| Crystal | Space group | Method | Calculated energy gap [eV] | experiment |
|---|---|---|---|---|
| CsLaZnTe₃ | Cmcm | HSE06 | 2.27 | band gap = 2.12 eV (orthorhombic, approximate) |